Computed values

crystal & system & theory & remark & nuclear quadrupole coupling constant C_Q of ¹⁷O [MHz] \\
\hline
amorphous In-Ga-Zn-O (In:Ga:Zn = 2:3:1) & O atom (bonded to 1 In, 2 Ga and 1 Zn; 2.72 Å from the defect) at an O vacancy (charge 0; the missing O was bonded to 3 In; nearest metals In at 1.8 Å, In at 2.0 Å, In at 2.5 Å, Zn at 3.4 Å and Ga at 3.5 Å) & LAK on r2SCAN geometries & such values missed their lab check; a learned potential made the glass & 1.77 \\
amorphous Ga-Zn oxide (Ga:Zn = 2:1) & O atom (bonded to 3 Ga at 1.85 to 1.95 Å), defect-free, quenched sample 5 & HSE06 on r2SCAN geometries & such values missed their lab check; a learned potential made the glass & 6.11 \\